DFT results

| Formula | System | Theory | Remark | Result |
|---|---|---|---|---|
| interstitial In near the a-HfO₂/a-In₃GaZn₂O₈ interface | position 0.7 Å into a-In₃GaZn₂O₈ from interface 1, 5 O nearest neighbours at charge +3, 1 Hf + 3 O + 1 Zn nearest neighbours at charge +1 | HSE06 hybrid DFT | one site in one model; one charge is only metastable; the glass itself may hold the carrier; this method missed its lab check | (+3/+2) charge transition level above the a-In₃GaZn₂O₈ VBM 2.81 eV; E_C − E_t (+3/+2, a-In₃GaZn₂O₈) -0.54 eV; (+3/+2) charge transition level above the a-HfO₂ VBM 3.20 eV; E_C − E_t (+3/+2, a-HfO₂) 2.36 eV; (+3/+1) charge transition level above the a-In₃GaZn₂O₈ VBM 2.30 eV; E_C − E_t (+3/+1, a-In₃GaZn₂O₈) -0.04 eV |
| diamond-cubic Ge | substitutional O, at the measured lattice, charge -1, C2v symmetry, local vibrational mode: the highest of 2, an asymmetric Ge-O-Ge stretch | r2SCAN meta-GGA | - | harmonic ¹⁶O → ¹⁸O isotope shift for the defect O atom -33.9 cm^-1 |
| amorphous In-Ga-Zn oxide (In:Ga:Zn = 1:3:2) | In atom (with a share of the trapped electrons; neighbours O at 2.15, 2.16 and 2.35 Å; nearest metal Ga at 2.74 Å; 1.79 Å from the defect) at an O vacancy (charge 0; the missing O was bonded to 1 In and 2 Ga; nearest metals Ga at 1.8 Å, In at 1.8 Å, Ga at 2.8 Å, Ga at 3.3 Å and Zn at 3.3 Å) | r2SCAN meta-GGA | such values missed their lab check, which had only other elements; a learned potential made the glass | ¹¹⁵In quadrupolar coupling constant C_Q 307 MHz; electric-field-gradient (EFG) asymmetry η 0.70 |
| Si on C's site near the interface of nitrided SiO2 on the polar faces of 4H-SiC | 6.4 Å into the 4H-SiC from interface 1, the Si face, (0001), of 4H-SiC against nitrided SiO2, at a site bonded to 4 Si | HISS | one site in one model; the same calculation in HSE06 missed its lab check | thermodynamic charge-state transition energy (+2/+1) measured from the valence band top of 4H-SiC 0.00 eV; thermodynamic charge-state transition energy (+1/0) measured from the valence band top of 4H-SiC 0.57 eV |